Simulation summary

[r2SCAN meta-GGA] Pd2Sb2S5 [#164]: ⟨σ_abs⟩/V over the 700–1350 nm band for a small sphere in H₂O = 4.9 μm² per μm³, ⟨σ_abs⟩/V over the 400–700 nm band for a small sphere in H₂O = 15.1 μm² per μm³
[r2SCAN meta-GGA] ThPdIn [#189]: volume = 23.3 Å³/atom
[r2SCAN+rVV10] LiSrSb [Pnma]: min. optical phonon freq. (Γ point) = 64 1/cm, top of the phonon spectrum at Γ with the LO–TO correction applied = 349 1/cm, mean polar phonon frequency = 117 1/cm
[r2SCAN meta-GGA] BaZrO3 [I4/mcm]: density = 6.18 g/cm³, crystal binding energy relative to isolated atoms = 6.85 eV atom⁻¹; vs observed: BaZrO3 (perovskite type, Pm-3m): density 6.232 g/cm³ (X-ray cell volume)
[r2SCAN meta-GGA] La2MgNi2 [#127]: density = 6.15 g/cm³, formation energy with respect to competing phases = -6 meV per atom, crystal binding energy relative to isolated atoms = 4.02 eV atom⁻¹, density of states at the Fermi energy = 0.70 per eV per atom
[r2SCAN meta-GGA] Na5LiAl2F12 [#146]: static ε_r = 8.6
[r2SCAN, of the electrons alone, at long wavelengths] CdCl2-type CdBr2 [R-3m]: double refraction = 0.158, refractive index = 1.957; vs observed: refractive index 1.866 (at 589 nm, least principal value)
[r2SCAN+rVV10] PtSnS [#198]: DOS effective mass of electrons m_de = 4.34 mₑ, electron effective mass in the lightest direction = 1.62 mₑ, electron effective mass in the heaviest direction = 1.62 mₑ, energy separation to the next conduction band at the CBM = 0.30 eV, hole density-of-states effective mass = 2.16 mₑ, hole effective mass in the lightest direction = 0.38 mₑ
[a calculation of effective masses (r2SCAN on HSE06's structure, without spin-orbit coupling)] YBi(AsO4)2 [#119]: direction-averaged hole mass = 0.76 mₑ, DOS effective mass of electrons m_de = 1.06 mₑ, electron effective mass in the lightest direction = 0.46 mₑ, electron effective mass in the heaviest direction = 1.59 mₑ, energy separation to the next conduction band at the CBM = 1.92 eV, hole density-of-states effective mass = 1.86 mₑ
[Boltzmann equation in r2SCAN] PbCl2-type ThS2 [#62]: average lattice thermal conductivity at room temperature from the Boltzmann transport equation with r2SCAN = 2.54 W m-1 K-1
[r2SCAN's bands fitted to HSE06's (with spin-orbit coupling)] BiTeI [P3m1], temperature: 600, bands: hse06, doping: 20: HSE06+SOC band gap of the bands used (negative for band overlap) = 0.45 eV
[r2SCAN meta-GGA] BaIrAs [#198]: calculated bandgap energy = 0.00 eV
[r2SCAN meta-GGA] B2TeO6 [#14] (remark: without LO-TO splitting): highest-frequency Γ mode without LO–TO splitting = 1425 1/cm
[r2SCAN meta-GGA] LaPt5 [#191]: current spin polarisation (positive for majority spin) = 0.0 %, minimum directional plasma frequency = 4.20 eV, maximum directional plasma frequency ω_p,max = 6.12 eV, resistivity × mean free path (ρλ) = 11.0 10⁻¹⁶ Ω m², minimum ρλ over the transport axes = 7.2 10⁻¹⁶ Ω m², resistivity scaling figure of merit ρ_0 × λ (worst axis) = 14.8 10⁻¹⁶ Ω m²
[HSE06 hybrid DFT] Bi2PoTe2 [#166]: calculated minimum vertical gap between the valence and conduction bands = 0.51 eV
[HSE06 hybrid DFT] BeSnO3 [#167]: net magnetization = 0.00 Bohr magnetons per atom
[DFT (PBEsol)] CaMgTl2 [#225]: formation energy = -0.34 eV atom⁻¹
[DD-r2SCANH with spin-orbit coupling] Sn(NH3)2Br2 [#44]: excess of the smallest direct bandgap over the fundamental bandgap at the DD-r2SCANH level = 0.00 eV
[DFT (PBEsol)] BaPdC3 [#191]: volume = 15.9 Å³/atom
[HSE06 hybrid DFT] K2Ca(CO3)2 [#164]: calculated minimum vertical gap between the valence and conduction bands = 6.02 eV
[DFT (PBE)] PdHgPb [#216], compare: mixture: PBE-optimized volume = 24.58 Å³/atom, formation energy ΔE_f at the Perdew–Burke–Ernzerhof level = -0.149 eV atom⁻¹
[r2SCAN meta-GGA] YCo2B2 [I4/mmm]: ρ(300 K) = 12.5 micro-ohm cm
[r2SCAN meta-GGA] Li3ZnSi [R3m]: formation energy = -0.26 eV atom⁻¹
[r2SCAN+rVV10] Rb2SnTe5 [I4/mcm]: DOS effective mass of electrons m_de = 0.53 mₑ, electron effective mass in the lightest direction = 0.42 mₑ, electron effective mass in the heaviest direction = 0.46 mₑ, energy separation to the next conduction band at the CBM = 0.26 eV, hole density-of-states effective mass = 1.14 mₑ, hole effective mass in the lightest direction = 0.43 mₑ